Simulation summary

We ran SevenNet-l3i5+D3(BJ) (machine-learned potential) on a (100)-oriented surface of magnesium metagermanate (MgGeO₃) [C2/m] (21.3 Å film) and found that its specific surface energy is 1.02 J/m^2.
When the intermetallic AgPb (110) surface [Pm3̄m] (12.9 Å film) is calculated with WC (remark: doubtful: it includes the strain energy of another functional's geometry), the specific surface energy is 0.55 J/m^2.
When the γ-copper(I) bromide (110) surface (4.0 Å film) is calculated with r2SCAN, the specific surface energy is 0.14 J/m^2.
When a (110)-oriented surface of zirconium platinum silicide (ZrPtSi) [F4̄3m] (4.3 Å film) is calculated with LDA (remark: doubtful: it includes the strain energy of another functional's geometry), the specific surface energy is 2.29 J/m^2.
When the Rb₂SbCl₆ (111) surface [Fm3̄m] (11.7 Å film) is calculated with r2SCAN, the specific surface energy is 0.08 J/m^2.
When a (112̄0)-oriented surface of gallium selenide (GaSe) [P6₃/mmc] (13.4 Å film) is calculated with PBE, the specific surface energy is 0.27 J/m^2.
We ran PBEsol on the GeSi₂C₂Sn (100) surface [I4̄m2] (6.9 Å film) and found that its specific surface energy is 1.33 J/m^2.
When the MoSi2-type Au₂Al (001) surface (4.4 Å film) is calculated with r2SCAN, the specific surface energy is 1.19 J/m^2.